{"compound": "Hg2 Mg1", "space_group": "P6222", "system": "temperature: 300, phases: crystal", "method": "DFT (r2SCAN)", "DFT-MD volume of the crystalline solid at room temperature [Å³ per atom]": 22.75}